Simulation summary

1. Na6RhH8 in Fm-3m: anisotropic Eliashberg theory in r2SCAN anisotropic Eliashberg Tc (r2SCAN) 0.0 K
2. V6GaAs in F4132: anisotropic Eliashberg theory in r2SCAN anisotropic Eliashberg Tc (r2SCAN) 22.1 K
3. BiPd4Te7 in R3: anisotropic Eliashberg theory in r2SCAN anisotropic Eliashberg Tc (r2SCAN) 4.6 K
4. Ni2BeSi in Fm-3m: anisotropic Eliashberg theory in r2SCAN anisotropic Eliashberg Tc (r2SCAN) 0.7 K
5. Pt7Ga in Fm-3m: anisotropic Eliashberg theory in r2SCAN anisotropic Eliashberg Tc (r2SCAN) 1.8 K
6. Cu2Te2Se in P-1: anisotropic Eliashberg theory in r2SCAN anisotropic Eliashberg Tc (r2SCAN) 0.6 K
7. LiRuP in P4/nmm: anisotropic Eliashberg theory in r2SCAN anisotropic Eliashberg Tc (r2SCAN) 0.0 K
8. Be4ZnSiC4 in P-4m2: anisotropic Eliashberg theory in r2SCAN anisotropic Eliashberg Tc (r2SCAN) 13.1 K
9. FeNiSi4 in P4/mmm: anisotropic Eliashberg theory in r2SCAN anisotropic Eliashberg Tc (r2SCAN) 0.9 K
10. ZrNb2N in P4/nmm: anisotropic Eliashberg theory in r2SCAN anisotropic Eliashberg Tc (r2SCAN) 11.9 K
11. PmPt2B2C in P4/mmm: anisotropic Eliashberg theory in r2SCAN anisotropic Eliashberg Tc (r2SCAN) 14.0 K
12. Zr6PtPb in Pm-3: anisotropic Eliashberg theory in r2SCAN anisotropic Eliashberg Tc (r2SCAN) 6.1 K
13. Mg3B4O in R-3m: anisotropic Eliashberg theory in r2SCAN anisotropic Eliashberg Tc (r2SCAN) 36.3 K
14. Nb4C3O2 in Cm: anisotropic Eliashberg theory in r2SCAN anisotropic Eliashberg Tc (r2SCAN) 7.2 K
15. Nb5C4N in C2/m: anisotropic Eliashberg theory in r2SCAN anisotropic Eliashberg Tc (r2SCAN) 20.0 K
16. Ta2V3Ge in P63/mmc: anisotropic Eliashberg theory in r2SCAN anisotropic Eliashberg Tc (r2SCAN) 11.5 K
17. Tm3S4 in Cmmm: anisotropic Eliashberg theory in r2SCAN anisotropic Eliashberg Tc (r2SCAN) 0.1 K
18. Zr4N3H in R3m: anisotropic Eliashberg theory in r2SCAN anisotropic Eliashberg Tc (r2SCAN) 0.5 K
19. Ti2NbCN2 in R-3m: anisotropic Eliashberg theory in r2SCAN anisotropic Eliashberg Tc (r2SCAN) 4.6 K
20. Sc4O3N in R-3m: anisotropic Eliashberg theory in r2SCAN anisotropic Eliashberg Tc (r2SCAN) 8.8 K
21. ScC in Pnma: anisotropic Eliashberg theory in r2SCAN anisotropic Eliashberg Tc (r2SCAN) 1.4 K
22. WIrPt in Imm2: anisotropic Eliashberg theory in r2SCAN anisotropic Eliashberg Tc (r2SCAN) 1.5 K
23. La6Ir2O in P21/c: anisotropic Eliashberg theory in r2SCAN anisotropic Eliashberg Tc (r2SCAN) 1.0 K
24. Ac3ThBi4 in Pm-3m: anisotropic Eliashberg theory in r2SCAN anisotropic Eliashberg Tc (r2SCAN) 0.0 K